DFT results

With r2SCAN meta-GGA, we obtain for S8 Zr5 (R3̄m) a transport spin polarization (negative if minority spins dominate) of 0.00 %, a minimum plasma frequency over all directions of 3.47 eV, an intraband plasma frequency maximised over crystal directions of 3.75 eV, a ρλ of 22.8 10⁻¹⁶ Ω m², a product of bulk resistivity and mean free path along the most favourable axis of 21.7 10⁻¹⁶ Ω m² and a ρλ along the worst axis of 25.4 10⁻¹⁶ Ω m².

With r2SCAN meta-GGA, we obtain for ordered CuIn₁.₅Al₀.₅ (P4̄m2) a transport spin polarization (negative if minority spins dominate) of 0.00 %, a minimum plasma frequency over all directions of 7.63 eV, an intraband plasma frequency maximised over crystal directions of 7.99 eV, a ρλ of 10.1 10⁻¹⁶ Ω m², a product of bulk resistivity and mean free path along the most favourable axis of 9.8 10⁻¹⁶ Ω m² and a ρλ along the worst axis of 10.7 10⁻¹⁶ Ω m².

Calculations on Ba2 Na1 O12 Sr1 Ta2 Ti2 (P4̄m2) with r2SCAN meta-GGA yield a transport spin polarization (negative if minority spins dominate) of 0.00 %, a minimum plasma frequency over all directions of 2.52 eV, an intraband plasma frequency maximised over crystal directions of 2.54 eV, a ρλ of 30.3 10⁻¹⁶ Ω m², a product of bulk resistivity and mean free path along the most favourable axis of 30.2 10⁻¹⁶ Ω m² and a ρλ along the worst axis of 30.4 10⁻¹⁶ Ω m².

Calculations on cubic NiP₂ with r2SCAN meta-GGA yield a transport spin polarization (negative if minority spins dominate) of 0.00 %.

With r2SCAN meta-GGA, we obtain for rutile TaO₂ a transport spin polarization (negative if minority spins dominate) of 0.00 %, a minimum plasma frequency over all directions of 2.98 eV, an intraband plasma frequency maximised over crystal directions of 7.58 eV, a ρλ of 12.2 10⁻¹⁶ Ω m², a product of bulk resistivity and mean free path along the most favourable axis of 6.4 10⁻¹⁶ Ω m² and a ρλ along the worst axis of 22.6 10⁻¹⁶ Ω m².

Calculations on ordered YTe₀.₅Se₀.₅ (R3̄m) with r2SCAN+rVV10 yield a transport spin polarization (negative if minority spins dominate) of 0.00 %, a square root of the Fermi-surface average of v_F² of 5.51 10⁵ m/s, a minimum plasma frequency over all directions of 2.08 eV, a ρλ of 27.2 10⁻¹⁶ Ω m², a product of bulk resistivity and mean free path along the most favourable axis of 21.5 10⁻¹⁶ Ω m² and a ρλ along the worst axis of 57.3 10⁻¹⁶ Ω m².

With r2SCAN meta-GGA, we obtain for B1 InP a transport spin polarization (negative if minority spins dominate) of 0.00 %, a minimum plasma frequency over all directions of 6.28 eV, an intraband plasma frequency maximised over crystal directions of 6.28 eV, a ρλ of 10.4 10⁻¹⁶ Ω m², a product of bulk resistivity and mean free path along the most favourable axis of 10.4 10⁻¹⁶ Ω m² and a ρλ along the worst axis of 10.4 10⁻¹⁶ Ω m².

With r2SCAN+rVV10, we obtain for In1 Sn1 (P4/mmm) a transport spin polarization (negative if minority spins dominate) of 0.00 %, a square root of the Fermi-surface average of v_F² of 15.29 10⁵ m/s, a minimum plasma frequency over all directions of 9.64 eV, a ρλ of 7.2 10⁻¹⁶ Ω m², a product of bulk resistivity and mean free path along the most favourable axis of 6.7 10⁻¹⁶ Ω m² and a ρλ along the worst axis of 8.2 10⁻¹⁶ Ω m².

With r2SCAN meta-GGA, we obtain for In1 Nb3 S6 (P6₃22) a transport spin polarization (negative if minority spins dominate) of 0.00 %, a minimum plasma frequency over all directions of 2.03 eV, an intraband plasma frequency maximised over crystal directions of 2.10 eV, a ρλ of 39.5 10⁻¹⁶ Ω m², a product of bulk resistivity and mean free path along the most favourable axis of 39.2 10⁻¹⁶ Ω m² and a ρλ along the worst axis of 39.7 10⁻¹⁶ Ω m².

With r2SCAN meta-GGA, we obtain for Ni1 Ru1 Si4 (P4/mmm) a transport spin polarization (negative if minority spins dominate) of 0.00 %, a minimum plasma frequency over all directions of 4.73 eV, an intraband plasma frequency maximised over crystal directions of 5.54 eV, a ρλ of 12.7 10⁻¹⁶ Ω m², a product of bulk resistivity and mean free path along the most favourable axis of 11.2 10⁻¹⁶ Ω m² and a ρλ along the worst axis of 17.8 10⁻¹⁶ Ω m².

Calculations on Sc1 Te1 (P6₃/mmc) with r2SCAN+rVV10 yield a transport spin polarization (negative if minority spins dominate) of 0.00 %, a square root of the Fermi-surface average of v_F² of 2.94 10⁵ m/s, a minimum plasma frequency over all directions of 1.77 eV, a ρλ of 30.5 10⁻¹⁶ Ω m², a product of bulk resistivity and mean free path along the most favourable axis of 26.7 10⁻¹⁶ Ω m² and a ρλ along the worst axis of 42.6 10⁻¹⁶ Ω m².

Calculations on W3O6(P2O7) (Pnma) with r2SCAN+rVV10 yield a transport spin polarization (negative if minority spins dominate) of -1 % and a plasma frequency anisotropy ω_p,max/ω_p,mid of 1.8.